Computed values

- Nb2HgZn2Al2Si2 (space group Cmcm): r²SCAN crystal density 7.14 g/cm³, energy relative to competing phases 102 meV atom⁻¹, cohesive energy (E<sub>coh</sub>) 3.90 eV atom⁻¹, density of states at the Fermi level 0.18 per eV per atom
- Ba<sub>3</sub>Si(BF<sub>4</sub>)<sub>4</sub>F<sub>6</sub> (space group No. 1): r²SCAN crystal density 3.91 g/cm³, energy relative to competing phases 9 meV atom⁻¹, cohesive energy (E<sub>coh</sub>) 5.41 eV atom⁻¹
- La2ZnNiS6 (space group P-1): r²SCAN+rVV10 crystal density 4.82 g/cm³, energy relative to competing phases 84 meV atom⁻¹, cohesive energy (E<sub>coh</sub>) 4.88 eV atom⁻¹
- ZnGaAlO<sub>4</sub> (space group No. 91): r²SCAN crystal density 5.47 g/cm³, energy relative to competing phases 44 meV atom⁻¹, cohesive energy (E<sub>coh</sub>) 5.16 eV atom⁻¹
- (H<sub>3</sub>O)Fe<sub>2</sub>O(AsF<sub>6</sub>)<sub>4</sub>F (space group No. 26): r²SCAN+U+rVV10 crystal density 3.57 g/cm³, energy relative to competing phases 23 meV atom⁻¹
- Cr2VO6 (space group P42/mnm): r²SCAN+U crystal density 4.81 g/cm³, energy relative to competing phases 39 meV atom⁻¹, density of states at the Fermi level 0.16 per eV per atom
- MnZrO<sub>3</sub> (space group No. 185): r²SCAN+U crystal density 5.28 g/cm³, energy relative to competing phases 10 meV atom⁻¹
- Sr<sub>2</sub>ZnI<sub>6</sub> (space group No. 2): r²SCAN crystal density 4.06 g/cm³, energy relative to competing phases 27 meV atom⁻¹, cohesive energy (E<sub>coh</sub>) 2.91 eV atom⁻¹
- FeP<sub>3</sub>N<sub>6</sub> (space group No. 190): r²SCAN+rVV10 crystal density 3.32 g/cm³, energy relative to competing phases 141 meV atom⁻¹, cohesive energy (E<sub>coh</sub>) 4.70 eV atom⁻¹, density of states at the Fermi level 0.25 per eV per atom
- Cu3HgMnSbO6 (space group C2): r²SCAN+U crystal density 6.91 g/cm³, energy relative to competing phases 101 meV atom⁻¹, density of states at the Fermi level 0.08 per eV per atom
- Sn2GeAs4 (space group P-421m): r²SCAN+rVV10 crystal density 5.72 g/cm³, energy relative to competing phases 103 meV atom⁻¹, cohesive energy (E<sub>coh</sub>) 3.30 eV atom⁻¹, density of states at the Fermi level 0.20 per eV per atom
- In<sub>2</sub>WO<sub>3</sub> (space group No. 63): r²SCAN crystal density 6.70 g/cm³, energy relative to competing phases 95 meV atom⁻¹, cohesive energy (E<sub>coh</sub>) 5.02 eV atom⁻¹, density of states at the Fermi level 0.17 per eV per atom
- RuSi<sub>3</sub> (space group No. 15): r²SCAN crystal density 5.45 g/cm³, energy relative to competing phases 72 meV atom⁻¹, cohesive energy (E<sub>coh</sub>) 5.43 eV atom⁻¹, density of states at the Fermi level 0.01 per eV per atom
- siderotil (FeSO<sub>4</sub>·5H<sub>2</sub>O): r²SCAN+rVV10 crystal density 2.28 g/cm³, energy relative to competing phases 8 meV atom⁻¹, cohesive energy (E<sub>coh</sub>) 3.92 eV atom⁻¹; vs experiment: density 2.2 g/cm³ (triclinic)
- CaAs (space group No. 194), spin-unpolarized: r²SCAN crystal density 3.63 g/cm³, cohesive energy (E<sub>coh</sub>) 3.76 eV atom⁻¹
- ScLaSr3N4 (space group #14): r²SCAN crystal density 4.71 g/cm³, energy relative to competing phases 163 meV atom⁻¹, cohesive energy (E<sub>coh</sub>) 4.65 eV atom⁻¹